First-principles data

theta-Al2O3 (C2/m), vacancy of O, on the O site with 3 Al neighbours at a mean 1.83 Å, net spin 1 μB at charge +1 and 0 μB at charge 0, in a metastable form at charge 0
functional: DD-r2SCAN
remark: one charge is never the lowest (negative U); such values missed their lab check
emission width at 0 K (electron capture at charge +1): 0.71 eV
emission width at 0 K (hole capture at charge 0): 0.76 eV

amorphous In-Ga oxide (In:Ga = 1:1), O atom (of a hydroxyl; neighbours Ga at 1.92 Å (which has 4 O), Ga at 1.98 Å (4 O); H at 0.977 Å; 0.98 Å from the defect) at interstitial H (charge +1; as a hydroxyl; nearest metals Ga at 2.4 Å, Ga at 2.5 Å, Ga at 2.5 Å, Ga at 2.6 Å and In at 3.2 Å)
functional: LAK on r2SCAN geometries
remark: such values missed their lab check; a learned potential made the glass
quadrupole coupling C_Q of ¹⁷O: 6.00 MHz
field-gradient asymmetry η: 0.84